Calculated properties

We ran r2SCAN, averaged at 300 K on tetragonal BiCdO₂I (I4mm, #107) and found that its average hole effective mass is 0.99 mₑ. When LiPaP2 (P21/c) is calculated with r2SCAN+rVV10, the ΔH_f is -1.03 eV per atom. When Sc4PbCBi (I4mm) is calculated with DFT-PBEsol, the shear modulus μ is 41 GPa and the modulus of elasticity is 106 GPa. We ran DFT-r2SCAN on cubic Rb₂RhInH₆ (Fm3̄m, #225) and found that its average volume per atom is 14.6 Å3/atom.